Q: What does r2SCAN+rVV10 give for a F monomer on Al(100) (remark: not checked against measurements)?
A: The adsorption energy from the free atom (negative if bound) is -5.245 eV.

Task: estimate the GGA-PBEsol result for the Ru adatom on pseudomorphic 2 ML Zn/Cu(100) (remark: the same calculation in r2SCAN+rVV10 missed its lab check on metal adatoms; a lower site may have been missed; the adatom is metastable, as it's lower once it enters or rearranges the surface; the adatom is partly embedded, or the surface buckles under it; the added element's arrangement is assumed).
Answer: adsorption energy from the free atom (negative if bound) -5.556 eV

Task: estimate the r2SCAN+rVV10 result for a Fe monomer on Ru(0001) (remark: this method missed its lab check on metal adatoms).
Answer: adsorption energy from the free atom (negative if bound) -4.373 eV

Q: What does RPBE give for a Sb monomer on Rh(110) (remark: not checked against measurements)?
A: The adsorption energy from the free atom (negative if bound) is -4.582 eV.

Q: What does GGA-PBEsol give for an Au monomer on Pt(100) (remark: the same calculation in r2SCAN+rVV10 missed its lab check on metal adatoms)?
A: The adsorption energy from the free atom (negative if bound) is -3.905 eV.

Task: estimate the RPBE result for a single Y adatom on Au(100) (remark: the same calculation in r2SCAN+rVV10 missed its lab check on metal adatoms; the adatom is metastable, as it's lower once it enters or rearranges the surface).
Answer: adsorption energy from the free atom (negative if bound) -4.732 eV

Q: What does GGA-PBEsol give for a single S adatom on Zn(0001) (remark: not checked against measurements)?
A: The adsorption energy from the free atom (negative if bound) is -4.247 eV.

Q: What does rev-vdW-DF2 give for a single Ga adatom on monolayer 1T-SnS2 (remark: the same calculation in r2SCAN+rVV10 missed its lab check on metal adatoms)?
A: The adsorption energy from the free atom (negative if bound) is -2.559 eV.

Q: What does GGA-PBEsol give for a Zn monomer on Mo(211) (remark: the same calculation in r2SCAN+rVV10 missed its lab check on metal adatoms)?
A: The adsorption energy from the free atom (negative if bound) is -2.277 eV.

Q: What does r2SCAN+rVV10 give for a single O adatom on Ir(100) (remark: not checked against measurements)?
A: The adsorption energy from the free atom (negative if bound) is -4.965 eV.

Q: What does GGA-PBEsol give for a single N adatom on Ag(100) (remark: not checked against measurements)?
A: The adsorption energy from the free atom (negative if bound) is -3.242 eV.

Q: What does rev-vdW-DF2 give for a lone rhenium adatom on monolayer WS₂ (remark: the same calculation in r2SCAN+rVV10 missed its lab check on metal adatoms; the adatom is metastable, as it's lower once it enters or rearranges the surface)?
A: The adsorption energy from the free atom (negative if bound) is -1.361 eV.

Task: estimate the r2SCAN+rVV10 result for a single Na adatom on monolayer MoSe2 (remark: this method missed its lab check on metal adatoms; may depend on the cell and k-mesh).
Answer: adsorption energy from the free atom (negative if bound) -1.126 eV

Q: What does GGA-PBEsol give for a single Ni adatom on Ti(0001) under 3% of biaxial tension (remark: the same calculation in r2SCAN+rVV10 missed its lab check on metal adatoms; the adatom is metastable, as it's lower once it enters or rearranges the surface)?
A: The adsorption energy from the free atom (negative if bound) is -5.570 eV.

Q: What does HSE06+D3(BJ)//r2SCAN+rVV10 give for a single Zn adatom on bare InAs(110) (remark: the same calculation in r2SCAN+rVV10 missed its lab check on metal adatoms)?
A: The adsorption energy from the free atom (negative if bound) is -0.950 eV.

Q: What does r2SCAN+rVV10 give for a single Ge adatom on bare RuAl(110) (remark: not checked against measurements; the slab's magnetism may be an artefact)?
A: The adsorption energy from the free atom (negative if bound) is -5.280 eV.